First-principles data

We ran WC on Ti2PbBaO6 (space group P4mm) (remark: doubtful: it relaxed to a cell whose proportions differ from the given one's by over 8%) and found that its calculated energy band gap is 1.79 eV.